Computed values

SiI3OC(CH3)(CHC(CH3)(O)) adsorbed on Ru/Si-terminated CsCl-type RuSi(110) by rev-vdW-DF2 (remark: this method missed its lab check on binding energies; a lower, chelated state may have been missed) → harmonic Gibbs free energy of adsorption at 10 Pa and 200 °C -0.11 eV, harmonic Gibbs free energy of adsorption at 10 Pa and 300 °C 0.22 eV, harmonic Gibbs free energy of adsorption at 10 Pa and 400 °C 0.55 eV
clean Ru(0001) surface, reaction Ru(EtCp)2 → C14H17Ru* + H* (by C-H scission; Ru(EtCp)2 = bis(ethylcyclopentadienyl)ruthenium) at a full inhibitor layer of butylphosphonic acid (bound by BuPO3H2 → PC4H10O3* + ½ H2; 5.7 per nm²), less one molecule per cell,, 1.57 nm² cell, gas at 10 Pa by transition-state theory on r²SCAN+rVV10 (remark: not checked against measurements; assumes that the H is carried off; the reference layer relaxed to a lower form; with estimated vibrations) → base-10 logarithm of the per-site net rate in s⁻¹ at 150 °C, assuming no competing reactions -15.5, base-10 logarithm of the per-site net rate in s⁻¹ at 250 °C, assuming no competing reactions -12.9, base-10 logarithm of the per-site net rate in s⁻¹ at 350 °C, assuming no competing reactions -11.0
orthorhombic Pt$_{2}$Al (Pnma, No. 62), r2SCAN structure, axes b < a < c by r²SCAN+SOC → product of bulk resistivity and electron mean free path for current along a, with constant mean free path 28.8 ×10⁻¹⁶ Ω m², (ρ₀λ)_b, constant mean free path 15.4 ×10⁻¹⁶ Ω m², (ρ₀λ)_c, constant mean free path 12.6 ×10⁻¹⁶ Ω m², product of bulk resistivity and electron mean free path ρ$_{0λ}$ (constant λ, conductivity averaged over directions) 16.8 ×10⁻¹⁶ Ω m²
amorphous ternary oxide containing indium and zinc in a mole ratio of 1 to 1, O atom (bonded to 2 In and 2 Zn at 1.94 to 2.30 Å), defect-free, quenched sample 3 by HSE06 on r²SCAN geometries (remark: such values missed their lab check; a learned potential made the glass) → ¹⁷O quadrupolar coupling constant C_Q 2.74 MHz
otherwise hydrogen-covered germanium (110) face, band of the Si-Si stretch of SiH3 bonded to Si (mixed with the Ge-Si stretch of SiH2 bonded to Ge and Si; one mode per cell) at the reacting site after the step Si2H6(g) → Si2H5* + H* (at two bonded surface atoms (bare Ge and bare Ge)), 1.4 nm² cell by r²SCAN+rVV10 (remark: the product may have lower forms) → ω$_{harm}$ 451 1/cm, ω$_{harm}$ (D in place of H) 425 1/cm
yttrium and tantalum co-doped tetragonal-phase HfO$_{2}$ (P42/nmc), at 6.25% and 6.25% of cation sites, respectively, stress-free, one quasi-random Hf28Y2Ta2O64 cell by r²SCAN (remark: not checked against measurements; the tetragonal cell is distorted, and is tetragonal only on average) → shortest edge length of the pseudo-cubic unit cell 5.081 Å, intermediate-length cell edge in the pseudocubic setting 5.084 Å, longest pseudocubic axis 5.213 Å
Si0.5Ge0.5(100)-(2×1), with one H on each dimer atom, etch step (*Si)GeH3 + *Si-H → *Si + *Si + GeH4(g) (GeH4 leaving, with a neighbour's H; once the site has reacted with 2 H2), at the Ge that starts bonded to H at 1.53, H at 1.53, H at 1.54 and Si at 2.39 Å, whose 2.39 Å bond breaks, 1.22 nm² cell by HSE06-D3(BJ)//r²SCAN+rVV10 (remark: its k-points omit Γ, so the gap may be too wide; may include the relief of strain in an etched pit; one random arrangement of the alloy) → calculated thin-slab E$_{gap}$ incl. surface states after reaction and desorption of any volatile product 1.03 eV, slab HOMO energy vs. vacuum after reaction, with any gas-phase product removed -5.34 eV, vacuum-referenced energy of the slab's lowest unoccupied state after reaction and desorption of any volatile product -4.31 eV
α-Al$_{2}$O$_{3}$ (R$\bar{3}$c, No. 167), arsenic replacing aluminum, charge +1, spin 1/2, about C3 symmetry, nucleus: Al with 6 O at 1.82 to 1.99 Å, 2.86 Å from the atom with the most spin, mean of 3 alike by HSE (remark: this charge is never the stable one; the isotropic part lacks core polarization) → a$_{iso}$(²⁷Al) -4.92 MHz, axial hyperfine coupling constant b of ²⁷Al with A∥ = a + 2b 0.41 MHz
single Ir adatom on a pseudomorphic Pt bilayer on Ir(111) by RPBE (remark: the same calculation in r2SCAN+rVV10 missed its lab check on metal adatoms; functionals disagree on its spin; the added element's arrangement is assumed) → ΔE$_{ads}$ from the free atom (negative = exothermic) -3.710 eV
Si(100)-(2×1), with one H on each dimer atom, band of the umbrella of CH3 bonded to N (3 modes per cell) at the reacting site after the step Si-H* + Hf(NEtMe)4 → Si-Hf(NEtMe)3* + HNEtMe, 1.2 nm² cell by r²SCAN+rVV10 (remark: not checked against measurements; this method's intensities are noisy on Si and Ge, and weak ones by twofold or more; the product may have lower forms) → infrared intensity I$_{⊥}$ (per cell, field perpendicular to the surface plane) 2.3 km/mol
interstitial F in amorphous In-Ga-Zn oxide (In:Ga:Zn = 1:4:1), charge -1, as a fluoride ion, with F bonded to Ga at 1.90 Å, Zn at 2.01 Å by r²SCAN (remark: a learned potential made the glass) → highest harmonic LVM wavenumber of the defect in a rigid host 451 1/cm, AIM charge q(F) of that atom -0.80 e
AlP (F-43m), slip by 1/6[11-2] on (111), in the glide set by LDA on r²SCAN geometries (remark: not checked against measurements) → γ$_{us}$ (normal relaxation only) 1465 mJ/m², GSFE at full slip (normal relaxation only) 13.0 mJ/m²